Calculations on an In atom (bonded to 4 O at 2.04 to 2.08 Å) in amorphous In-Ga oxide (In:Ga = 2:1) (defect-free, quenched sample 7) with r2SCAN with semicore states (remark: such values missed their lab check, which had only other elements; a learned potential made the glass) yield a ¹¹⁵In NQCC (C_Q) of -163 MHz. With HSE06 on r2SCAN geometries, we obtain for an In atom (with a share of the trapped electrons; neighbours O at 2.10, 2.19 and 2.26 Å; nearest metal In at 3.26 Å; 1.86 Å from the defect) at an O vacancy (charge 0; the missing O was bonded to 4 In; nearest metals In at 1.9 Å, In at 2.3 Å, In at 2.5 Å, In at 2.7 Å and Zn at 3.1 Å) in indium zinc oxide (amorphous, 5 In per 1 Zn) (remark: such values missed their lab check, which had only other elements; a learned potential made the glass; it may ionize in a larger cell) a ¹¹⁵In NQCC (C_Q) of -281 MHz and an asymmetry parameter of the nuclear quadrupole interaction of 0.29. With LAK on r2SCAN geometries, we obtain for an In atom (bonded to 6 O at 2.14 to 2.32 Å) in amorphous In-Zn oxide (In:Zn = 2:1) (defect-free, quenched sample 6) (remark: such values missed their lab check, which had only other elements; a learned potential made the glass) a ¹¹⁵In NQCC (C_Q) of 175 MHz. With LAK on r2SCAN geometries, we obtain for an In atom (bonded to 6 O at 2.08 to 2.35 Å) in amorphous indium gallium zinc oxide with an atomic ratio of In:Ga:Zn = 10:1:1 (undefected host, quenched structure no. 6) (remark: such values missed their lab check, which had only other elements; a learned potential made the glass; the sign means little, as η is near 1) a ¹¹⁵In NQCC (C_Q) of -210 MHz. Calculations on an In atom (bonded to 6 O; 3.94 Å from the defect) at an O vacancy with one H 3.6 Å away (charge -1; as H on metal; the missing O was bonded to 1 In and 2 Ga; the metals nearest to the vacant site are In at 1.5 Å, Ga at 1.7 Å, In at 2.5 Å, Ga at 3.0 Å and Ga at 3.3 Å) in indium gallium oxide (amorphous, 1 In per 2 Ga) with HSE06 on r2SCAN geometries (remark: such values missed their lab check, which had only other elements; a learned potential made the glass; metals trap two of the electrons, and in HSE06 such forms are almost never as stable as charge +1) yield a ¹¹⁵In NQCC (C_Q) of 221 MHz. Calculations on an In atom (bonded to 5 O at 2.07 to 2.20 Å) in In2O3 with an amorphous structure (undefected host, quenched structure no. 7) with LAK on r2SCAN geometries (remark: such values missed their lab check, which had only other elements; a learned potential made the glass) yield a ¹¹⁵In NQCC (C_Q) of 77 MHz.